Simulation summary

Calculations on low-density amorphous InGaZnO₄ (4.75 g/cm³) with one O atom replaced by F (parent site O, CN = 3: Ga (1.82 Å), In (2.15 Å), In (2.16 Å)) with HSE06 (relaxed in HSE06) (remark: a learned potential made the glass; not checked against measurements; one site in one model) yield a reaction energy of filling the O vacancy (negative if favourable) (from ½F2, charge 0 when empty and +1 when filled, Fermi level at the conduction band minimum) of -4.12 eV and a reaction energy of filling the O vacancy (negative if favourable) (from ½F2, charge +2 when empty and +1 when filled, Fermi level at the conduction band minimum) of -4.70 eV.